rev-vdW-DF2 run on α-cristobalite SiO2(101) with 4.9 single silanols per nm², band of the rock of CH3 bonded to C (mixed with the C-C stretch of CH3 bonded to C; the 3rd highest in wavenumber of 4 such; 6 modes per cell) at the reacting site after the step O-H* + Mo(NtBu)2(NMe2)2 → O-Mo(NtBu)2(NMe2)* + HNMe2, 1.6 nm² cell (remark: not checked against measurements; the product may have lower forms) finished: IR intensity per cell with the field normal to the surface = 2.2 km/mol
PBE0-D3(BJ)//ωB97X-D3(BJ) run on the gas-phase dissociative electron attachment e⁻ + BeF → Be + F⁻ (remark: not checked against measurements) finished: thermodynamic threshold energy at 0 K = 2.65 eV
rev-vdW-DF2//r2SCAN+rVV10 run on LaCl₃ bulk (P63/m), etch reaction LaCl3(s) + TMEDA(g) → LaCl3(TMEDA)(g) (TMEDA = tetramethylethylenediamine) (remark: only r2SCAN+rVV10 has a lab check's verdict) finished: total reaction energy per atom removed = 1.11 eV
RPBE + transition-state theory with r2SCAN vibrations run on single La adatom on the La-terminated (331) surface of C15-Al₂La, ideal cut, lowest-energy termination (remark: the same calculation in r2SCAN missed its lab check on pure metals' adatoms; its lowest form is La on Al's site plus Al adatom; uses lower magnetic states in which it wasn't relaxed; this ideal face wouldn't be stable in equilibrium) finished: lg D_defect (D in cm²/s, 300 °C, along [1̄10]) = -9.4
r2SCAN+rVV10 run on P21/c monoclinic phase of ZrO₂ with Si dopants occupying 6.25% of cation sites, clamped to the polar phase's (001) plane at 0% biaxial strain, in its own lowest orientation, one quasi-random Zr30Si2O64 cell finished: beta angle of the monoclinic unit cell = 101.1 degrees, volume per cation site = 35.31 Å^3, average in-plane normal stress, (σ_1 + σ_2)/2, tension positive = 1.5 GPa
ωB97X-D3(BJ) run on gaseous MoSCl4⁻, doublet, anion of: tetrachlorosulfidomolybdenum finished: d(Mo–S) = 2.058 angstrom, center-to-ligand Mo-Cl separation = 2.336 angstrom, smallest angle between two Mo–Cl bonds at the same Mo atom = 86 degrees, maximum Cl-Mo-Cl angle = 148 degrees, θ_Cl-Mo-S = 106 degrees
rev-vdW-DF2 run on the reaction Ru(chd)* + O* → Ru(cyclo[CH2CHCHCHCHCH])* + OH* on Ru(10-15), chd: 1,3-cyclohexadiene (remark: this method puts whole depositions too far uphill) finished: reaction energy at infinite separation of the adsorbed species = -0.03 eV
HISS run on interstitial O in amorphous In-Ga-Zn oxide (In:Ga:Zn = 3:2:1), at a site where it rests at charge 0 as a peroxide ion, with O bonded to Ga at 1.93 Å, In at 2.28 Å, and O bonded to In at 2.25 Å (remark: a learned potential made the glass; not checked against measurements, and a related check on crystals missed; a single hole may be bound too weakly; one site in one model; a lower form of another sort isn't counted) finished: (−2/−1) level's depth below the conduction band minimum = 2.19 eV, (−2/−1) level relative to the valence band maximum = 1.24 eV
one-shot HSE06 on r2SCAN+rVV10 orbitals and geometries run on isolated slab with 2 metal-atom layers built from bulk ferroelectric Pca21 ZrO₂ in the (010) orientation, polar axis c, with 2 × (O replaced by 2 F) on each face per 27 Å² cell (remark: not checked against measurements) finished: energy of the parent bulk crystal relative to the bulk monoclinic (P21/c) phase = 62.4 meV per cation
ωB97M-V/SMD//B3LYP-D4 with no outer waters run on reaction [SiO(OH)₃]⁻ + H₄SiO₄ ⇌ [Si(H₂SiO₄)(OH)₃]⁻ + H₂O in aqueous solution, ligand, in any protonation state: silicate (remark: not checked against measurements, and ωB97M-V/SMD's mean absolute error on binding constants is 8.1 log units) finished: decadic logarithm of K_eq at 25 °C = 3.0, Δ_rG⦵(25 °C) = -17.2 kJ/mol
ωB97M-V/SMD//B3LYP-D4 with no outer waters and a literature proton hydration energy run on solution equilibrium C₆H₆O₃ ⇄ C₆H₅O₃⁻ + H⁺ (solvent: water), ligand, in any protonation state: maltolate (remark: this method missed its lab check; the method's mean absolute error on like measurements is 3.0 log units) finished: pK_a at 25 °C = 13.3, Δ_rG⦵(25 °C) = 75.9 kJ/mol
DFT (LDA) run on AlN in the NaCl (B1) structure containing 25% magnesium and 25% silicon on the metal sites, stress-free, one quasi-random Al24Mg12Si12N48 cell (remark: the same calculation in r2SCAN+rVV10 missed its lab check) finished: energy relative to the wurtzite-type (B4) structure = 218.7 meV per formula unit
r2SCAN ΔSCF on r2SCAN+rVV10 geometries run on hydroxylated m-HfO₂(1̄11) slab with 2.3 singly coordinated and 2.3 bridge-bonded OH groups per nm² of surface, O atom (bonded to C and Hf, and to Hf of the surface; one of 2 alike) of intact adsorbed Hf(OMe)4, coverage 0.76 per nm² (remark: not checked against measurements; a bond of the surface opens) finished: binding-energy shift ΔE_b of the O 1s photoemission peak, with O attached to C and Hf in gaseous hafnium(IV) methoxide as the reference = -0.39 eV, initial-state part of the O 1s shift (relative to O bonded to C and Hf in gaseous Hf(OMe)4) = 0.84 eV, final-state (screening) part of the O 1s shift (relative to O bonded to C and Hf in gaseous Hf(OMe)4) = -1.23 eV
scalar-relativistic LDA run on an isolated pair of neutral Ge and Sn atoms, lowest electronic state found, spin-unrestricted (remark: unlike r2SCAN's) finished: N_α − N_β at R = 0.4 Å = 2, N_α − N_β at R = 2 Å = 0.00
HSE06 (partly with r2SCAN force constants) + T-matrix run on zinc blende indium(III) phosphide (F4̄3m, No. 216), B_{In} center, neutral (remark: not checked against measurements) finished: ν_res for phonon scattering = 3.3 THz
ωB97X-D3(BJ) run on gaseous CrO2(OH)2⁺, doublet, cation of: dihydroxodioxochromium finished: zero point energy (ZPE) = 0.904 eV, harmonic frequency of the softest vibrational mode = 245 cm⁻¹, highest harmonic vibrational frequency = 3734 cm⁻¹